Crystal  Case  Functional  Remark  Energy of the segregated solute minus that of the solute on a substitutional site in bulk MoSi2 [eV]
Cu substitution for Si at the (114)[1-10] symmetric tilt GB in C11b-type MoSi2  Si substitutional site, 0.7 Å off the boundary plane, 1 solute/0.81 nm²  r²SCAN  not checked against measurements  -0.64